Computed values

formula & space group & method & modulus of rigidity [GPa] & modulus of elasticity [GPa] & Poisson's ratio & volumetric mass density [g/cm^3] & K [GPa] & universal anisotropy index (5G_V/G_R + K_V/K_R − 6) \\
\hline
Tl₃Ba₂PaS₆ & C2/m & r2SCAN+rVV10 & 17.2 & 44.4 & 0.29 & 6.05 & 34.8 & 1.1 \\